Calculated properties

## α-tellurium(IV) oxide (P4$_{1}$2$_{1}$2, No. 92), element: O
harmonic phonons in HSE06 (as a correction to r²SCAN's) results
1D u$_{rms}$ (O, 0 K, HSE06): 0.0633 angstrom
1D u$_{rms}$ (O, 298 K, HSE06): 0.116 angstrom

## PaNbO5 (C2/m), element: O
harmonic phonons in HSE06 (as a correction to r²SCAN's) results
1D u$_{rms}$ (O, 0 K, HSE06): 0.0646 angstrom